DFT results

Task: estimate the DFT (r2SCAN) result for an In atom (bonded to 5 O at 2.10 to 2.15 Å) in amorphous InGaZnO4 of low density (4.75 g/cm³) (defect-free, quenched sample 7) (remark: such values missed their lab check, which had only other elements; a learned potential made the glass).
Answer: quadrupole coupling C_Q of ¹¹⁵In 273 MHz and field-gradient asymmetry η 0.23

Task: estimate the PBE0-D3(BJ)//ωB97X-D3(BJ) result for the gas-phase reaction CoCp2 + Si(OH)(NH2)3 → Co(OSi(NH2)3)Cp + CpH (second reactant: a molecular model of a silanol on nitride; surface modeled: silicon nitride) (remark: not checked against measurements; the new group bends back onto the metal, which a surface may not allow; a ground state's spin is unsure).
Answer: reaction enthalpy at 298 K 45.1 kJ/mol

Q: What does hybrid DFT (HSE06) give for Ca_i in zinc-blende SiC (minimum-energy geometry along the jump path) (remark: a rival form or path lies close; not checked against measurements)?
A: The relaxation volume (charge +2, Fermi level at the valence band top) is 20.7 Å³ and the relaxation volume (charge +2, Fermi level at the conduction band bottom) is 19.9 Å³.

Q: What does ωB97M-V//ωB97X-D3(BJ) give for gaseous AlMe2(NEt2) (name: (diethylamido)dimethylaluminium) (remark: the ion is at best metastable)?
A: The Al 3p share of the extra electron's orbital in the relaxed anion is 46 %, the Al 3s share of the extra electron's orbital in the relaxed anion is 14 %, the H 1s share of the extra electron's orbital in the relaxed anion is 7 %, the N 2p share of the extra electron's orbital in the relaxed anion is 5 %, the C 2p share of the extra electron's orbital in the relaxed anion is 4 % and the C 2s share of the extra electron's orbital in the relaxed anion is 4 %.

Q: What does r2SCAN+rVV10 give for N/β-Mo2N(001) (bare surface) (at an adsorbate coverage of 0.69 per square nanometre) (remark: the surface is metastable, as it has a lower form)?
A: The net Bader charge on the adsorbate is -1.32 e, the work function change on adsorption is 0.08 eV and the magnitude of the adsorbate's Hirshfeld spin moment is 0.00 μB.

Q: What does r2SCAN + Kubo-Greenwood on PBEsol geometries give for amorphous Ru65B35 (a-Ru65B35) (rapidly cooled from the melt, vibrations excluded) (remark: this method missed its lab check on glasses; a learned potential made the glass)?
A: The residual resistivity is 124 μΩ cm.

Q: What does r2SCAN+rVV10 give for the band of the rock of CH3 bonded to Si (the 2nd highest in wavenumber of 3 such; 2 modes per cell) at the reacting site after the step N-H* + SiMe3(NMe2) → N-SiMe3* + HNMe2 on α-cristobalite SiO2(101) with 4.9 NH2 per nm² (1.6 nm² cell) (remark: not checked against measurements; one of several forms of this termination; the product may have lower forms)?
A: The infrared intensity (per cell, field normal to the surface) is 3.4 km/mol.

Task: estimate the HSE06 ΔSCF on r2SCAN+rVV10 geometries result for a C atom (in C11H24HfN3; bonded to 3 H and N; one of 6 alike) of reacted HfCp(NMe2)3 (turned into C11H24HfN3 (with H from the slab, on O)) on hydroxylated anatase TiO2(001) slab with 4.7 terminally bound OH per nm² of surface (surface concentration Γ = 0.78 nm⁻²) (remark: its lab check passed, but had no case like this; the real surface's full reconstruction is left out; other products may be lower).
Answer: core-level C 1s binding energy (from the vacuum level of the adsorbate-free surface, calibrated to one measured line) 290.61 eV

Task: estimate the DFT-PBEsol result for a single Rh adatom on a pseudomorphic Ru bilayer on Rh(111) (remark: the added element's arrangement is assumed).
Answer: distance to the nearest Ru atom (at the easiest hop's saddle) 2.40 Å, height above the clean surface's outermost atom (at the easiest hop's saddle) 1.94 Å, Bader charge (at the easiest hop's saddle) -0.15 e and magnitude of its Hirshfeld spin moment (at the easiest hop's saddle) 0.00 μB

Task: estimate the PBEsol on r2SCAN geometries result for Au on N's site in WN in Pm-3m (remark: not checked against measurements).
Answer: solution energy (against bulk Au and N2) 5.43 eV

Q: What does scalar-relativistic r2SCAN give for the isolated neutral Ca–Tl diatomic system (ΔE = E_pair − ΣE_atom, lowest electronic state identified) (remark: not checked against measurements)?
A: The interaction energy (0.7 Å apart) is 736.0 eV, the interaction energy (0.8 Å apart) is 444.1 eV and the interaction energy (0.9 Å apart) is 279.4 eV.

Task: estimate the r2SCAN+rVV10 result for a free-standing (0001) film of 4 cation layers cut from hexagonal (P-3m1) La2O3 (Miller indices referred to a 3.9 × 3.9 × 6.1 Å cell, under +2% biaxial strain, clean surfaces) (remark: not checked against measurements).
Answer: spacing between cation layers 1 and 2 (counted from the surface, mean of both faces) 2.888 Å and spacing between cation layers 2 and 3 (counted from the surface, mean of both faces) 3.032 Å

Task: estimate the r2SCAN-D4//ωB97X-D3(BJ) result for the gas-phase dissociation MoCl2(OEt) → MoCl(OEt) + Cl (remark: not checked against measurements).
Answer: bond dissociation energy at 0 K 4.29 eV

Task: estimate the ωB97M-V//ωB97X-D3(BJ) result for the splitting of BH(OH)2⁺ in vacuum into neutral BH(OH) and the OH cation (remark: not checked against measurements).
Answer: dissociation energy at 0 K 8.23 eV

Q: What does PBEsol + Landauer transport give for the Σ3 (110)/(114)[1-10] asymmetric tilt grain boundary in fcc Ir (remark: the same calculation in r2SCAN missed its lab check)?
A: The specific resistance is 0.374 fΩ m², the mean electron reflection probability (incident from the (110) grain) is 42.9 %, the mean electron reflection probability (incident from the (114) grain) is 43.8 % and the Landauer conductance per area is 1.160 ×10¹⁵ S/m².

Q: What does PBEsol on rescaled r2SCAN geometries give for a freestanding (0001) thin film (t = 0.64 nm) of Ru in P63/mmc (3-atomic-layer film with current flowing along [1-100] at 300 K) (remark: not checked against measurements)?
A: The ballistic conductance per width is 13.3 G₀/nm, the ballistic conductance per cross-sectional area is 1.62 ×10¹⁵ S/m², the ratio to the bulk's ballistic conductance per area is 1.14 and the ratio to the bulk's conductivity (at the same constant relaxation time) is 0.974.